First-principles data

* PbI2 (0 0 1) surface (P42/mnm), film 7.1 angstroms in thickness: HSE06@PBE theoretical smallest direct gap 2.283 eV [experiment: bulk PbI2 (hexagonal, P-3m1): band gap 2.32 eV (298 K)]
* Sn2S3Se (Cm), ultrathin sheet, 4-layer stack: PBE+D3(BJ) (remark: doubtful: the cell may not be fully relaxed) theoretical smallest direct gap 0.792 eV
* Sn2AsBr (Pmn21), sheet, 1 layer: HSE06@PBE theoretical smallest direct gap 1.333 eV
* Mg2SO (1 1 0) surface (P4/mmm), film 4.9 angstroms in thickness: PBE theoretical smallest direct gap 3.029 eV